Computed values

According to r2SCAN+SOC, Ir₅Rh₂Co₇ (P3m1) has a DOS within ~0.4 eV of E_F of 0.950 states/eV per atom, a maximum spin magnetic moment on a single atom of 2.095 μB and a magnitude of the largest atomic orbital magnetic moment of 0.106 μB.

At the r2SCAN+rVV10 level, indium substituting for magnesium (InMg) in Ca₃Mg₂Ag (P4/mmm) (1 in 8) shows a DOS within ~0.4 eV of E_F of 0.688 states/eV per atom.

According to rev-vdW-DF2, Sc₃Zn₄Si₂ (P31m) has a DOS within ~0.4 eV of E_F of 0.384 states/eV per atom.

At the r2SCAN+SOC level, Ta3NbC2N2 (P-6m2) shows a DOS within ~0.4 eV of E_F of 0.493 states/eV per atom.

According to BEEF-vdW, antimony substituting for tin (SbSn) (next to 6 Au, 2 In and 2 Pd) in PdAu₄InSn₂ (Pm) (1 in 8) has a DOS within ~0.4 eV of E_F of 0.342 states/eV per atom.

At the WC level, Ag substituting for V in VRh (P4/mmm) (1 in 16) shows a DOS within ~0.4 eV of E_F of 1.103 states/eV per atom.

According to BEEF-vdW, LaZn₂In (Pmma) has a DOS within ~0.4 eV of E_F of 0.536 states/eV per atom.

According to HSE06, a neutral C interstitial in HfTi2Ge2 (P4/mbm) (30-atom cell) has a DOS within ~0.4 eV of E_F of 0.448 states/eV per atom.

At the revTPSS level, NbIr₃ (R3̄m) shows a DOS within ~0.4 eV of E_F of 0.426 states/eV per atom.

According to HSE06, Y₂Sc₂CSb₂ (I4/mmm) has a DOS within ~0.4 eV of E_F of 0.626 states/eV per atom.

According to PBEsol, Co substituting for Fe in MnFe2Ga3 (Cmmm) (1 in 12) has a DOS within ~0.4 eV of E_F of 0.707 states/eV per atom, a spin polarization ratio near the Fermi energy of 2.61 %, a total spin moment m_s of the cell of 1.398 μB and a maximum spin magnetic moment on a single atom of 2.603 μB.

At the r2SCAN level, Ga₆N₃PAs₂ (P31m) shows a DOS within ~0.4 eV of E_F of 0.090 states/eV per atom.

At the r2SCAN+rVV10 level, aluminum substituting for nickel (AlNi) in perovskite LaNiO₃ (R3̄c) (1 in 8) (remark: doubtful: the cells may be in different spin or electronic states, so their differences needn't come from the stated change) shows a DOS within ~0.4 eV of E_F of 0.120 states/eV per atom.

At the r2SCAN-L level, gallium substituting for platinum (GaPt) (10-fold site) in Pt₈Al₂₁ (I4₁/a) (1 in 16) shows a DOS within ~0.4 eV of E_F of 0.225 states/eV per atom.

According to r2SCAN+SOC, a neutral Si vacancy in LaAuSi (P63/mmc) (24-atom cell) has a DOS within ~0.4 eV of E_F of 0.544 states/eV per atom.

According to LDA, Sn₄Si₄C₅Ge₃ (P1) has a DOS within ~0.4 eV of E_F of 0.094 states/eV per atom.

According to HSE06, bismuth substituting for antimony (BiSb) in Zr₅GeSb₃ (P6₃/mcm) (1 in 12) has a DOS within ~0.4 eV of E_F of 0.387 states/eV per atom.

At the PBEsol level, aluminum substituting for gallium (AlGa) in MgAu₂Ga (P6₃/mmc) (1 in 8) shows a DOS within ~0.4 eV of E_F of 0.214 states/eV per atom.

At the r2SCAN+rVV10 level, a neutral Co-on-Ni antisite in IrCoNi2Al4 (R-3m) (32-atom cell) shows a DOS within ~0.4 eV of E_F of 0.303 states/eV per atom, a spin polarization ratio near the Fermi energy of -4.52 %, a total spin moment m_s of the cell of 8.104 μB and a maximum spin magnetic moment on a single atom of 1.266 μB.

At the LDA level, Zn substituting for Mg in Mg2Rh5CoB2 (P4/mbm) (1 in 8) shows a DOS within ~0.4 eV of E_F of 0.622 states/eV per atom, a spin polarization ratio near the Fermi energy of -33.98 %, a total spin moment m_s of the cell of 10.59 μB and a maximum spin magnetic moment on a single atom of 1.911 μB.

At the LDA level, Ba2Rh (P-3m1) shows a DOS within ~0.4 eV of E_F of 0.583 states/eV per atom.

At the r2SCAN+rVV10 level, the neutral nitrogen interstitial (Nᵢ) in MnFe₂PtNi₁₂ (I4/mmm) (32-atom cell) shows a DOS within ~0.4 eV of E_F of 0.750 states/eV per atom, a spin polarization ratio near the Fermi energy of -55.09 %, a total spin moment m_s of the cell of 36.33 μB and a maximum spin magnetic moment on a single atom of 3.734 μB.

At the PBEsol level, Al substituting for Pt in MoPtNi2 (Pnma) (1 in 8) shows a DOS within ~0.4 eV of E_F of 0.799 states/eV per atom.

At the vdW-DF2 level, a neutral tin monovacancy (VSn) in HfZrSn (Pnma) (24-atom cell) shows a DOS within ~0.4 eV of E_F of 0.968 states/eV per atom.